Si(110) with adsorbed H covering the rest of the surface, band of the Si-H stretch of SiH bonded to three Si (2 modes per cell) at the reacting site after the step SnH4(g) → SnH3* + H* (at two bonded surface atoms (bare Si and bare Si)), computational cell 1.3 nm² in area by r2SCAN+rVV10 (remark: the product may have lower forms) => harmonic wavenumber (intensity-weighted mean) 2155 cm-1, anharmonic wavenumber (Morse estimate) 2076 cm-1, harmonic wavenumber with D in place of H 1550 cm-1
bare Mo(110) surface, band of the C-C stretch of CH bonded to two C and Co (the lower in wavenumber of 2 such; one mode per cell) at the reacting site after the step CoCp(CO)2 → Co(C5H5)(CO)* + CO*, computational cell 1.1 nm² in area by DFT (PBEsol) (remark: such values missed their lab check in r2SCAN+rVV10; the product may have lower forms) => harmonic wavenumber 1107 cm-1
α-cristobalite SiO<sub>2</sub>(101) with a single-silanol density of 4.9 nm⁻², band of the free O-H stretch of hydrogen-bonded OH2 bonded to La (one mode per cell) at the reacting site after the step La-O-H* + Hf(NMe2)4 → La-O-Hf(NMe2)3* + HNMe2 (earlier: LaCp3 binds at O-H and loses Cp as CpH, then H2O replaces the grafted group's Cp with OH, releasing CpH (twice)), computational cell 1.6 nm² in area by DFT (PBEsol) (remark: such values missed their lab check in r2SCAN+rVV10; another conformer than in r2SCAN+rVV10; other bonds also changed, which the equation doesn't show; the product may have lower forms) => harmonic wavenumber 3742 cm-1
hafnium zirconate [Pc, monoclinic], complex of Hf-site Ti and H in an interstitial position, polar orthorhombic phase, Hf and Zr in alternate (001) planes, charge -3, C1 symmetry, local vibrational mode: the 3rd highest of 3 by RPBE at r2SCAN's lattice => harmonic wavenumber 1027 cm-1
amorphous InGaZnO<sub>4</sub> surface model (OH coverage = 6.9 nm⁻²), band of the antisymmetric Sn-C stretch of CH3 bonded to Sn (one mode per cell) at the reacting site after the step O-SnMe3* + H2O → O-SnMe2(OH)* + CH4 (earlier: SnMe4 binds at O-H and loses Me as CH4), computational cell 1.2 nm² in area by r2SCAN+rVV10 (remark: such values missed their lab check in r2SCAN+rVV10; one small patch, and a learned potential made the glass; the product may have lower forms) => harmonic wavenumber 551 cm-1, harmonic wavenumber with D in place of H 506 cm-1
bare Co(0001) surface, band of the symmetric Co-O stretch of O bonded to two Co and Mo (one mode per cell) at the reacting site after the step MoO2Cl2 → MoO2Cl* + Cl*, computational cell 0.8 nm² in area by DFT (PBEsol) (remark: such values missed their lab check in r2SCAN+rVV10; the product may have lower forms) => harmonic wavenumber 347 cm-1
bare Ru(0001) surface, band of the symmetric Ti-Cl stretch of Cl bonded to Ru and Ti (mixed with the Ti-Cl stretch of Cl bonded to two Ru and Ti; Ru-Ti stretch of Ti bonded to three Cl and Ru; one mode per cell) at the reacting site after the step TiCl4 → TiCl3* + Cl*, computational cell 1.0 nm² in area by rev-vdW-DF2 (remark: such values missed their lab check in r2SCAN+rVV10; the product may have lower forms) => harmonic wavenumber 321 cm-1
zinc-blende GaP [F-43m], N on P's site next to Si on Ga's site, charge 0, C3v symmetry, local vibrational mode: the 2nd highest of 2, shared by the defect's N and Si, 2-fold degenerate by RPBE at r2SCAN's lattice => harmonic wavenumber (64-site cell, one k-point) 425 cm-1
otherwise Cl-terminated Ge(001)-2×1, band of the bend of GeH bonded to three Ge (2 modes per cell) at the reacting site after the step SiH4(g) → SiH3* + H* (at the two atoms of one dimer (bare Ge and bare Ge)), computational cell 2.6 nm² in area by rev-vdW-DF2 (remark: the product may have lower forms) => harmonic wavenumber (intensity-weighted mean) 510 cm-1
bare Al(111) surface, gain peak (mostly the antisymmetric C-H stretch of CH3 bonded to C; the higher in wavenumber of 2 such) in the infrared difference spectrum (after less before, reacting groups only, field normal to the surface, 20 cm-1 line width) of the step Ru(dmbd)(CO)3 → Ru(dmbd)(CO)2* + CO* (dmbd = 2,3-dimethylbutadiene), computational cell 1.1 nm² in area by r2SCAN+rVV10 (remark: such values missed their lab check in r2SCAN+rVV10; the product may have lower forms) => harmonic wavenumber 3080 cm-1
zinc-blende cadmium(II) telluride, complex of a Cd vacancy and H in an interstitial position, charge -1, C3v symmetry, local vibrational mode: the 2nd highest of 2, a bend or wag of H across its bond to Te, 2-fold degenerate by HSE06 at r2SCAN's lattice => harmonic wavenumber (64-site cell, one k-point) 399 cm-1
zinc-blende indium monophosphide [F-43m, cubic], complex of In-site Mg and In-site Si, charge 0, Cs symmetry, local vibrational mode: the 8th highest of 12 found about its light atoms, in a phonon gap by r2SCAN meta-GGA (remark: its lab check passed, but had no case like this; further local modes may be missing) => harmonic wavenumber 226 cm-1, harmonic wavenumber (³⁰Si in place of ²⁸Si at the defect's Si) 225 cm-1, harmonic wavenumber (²⁶Mg in place of ²⁴Mg at the defect's Mg) 224 cm-1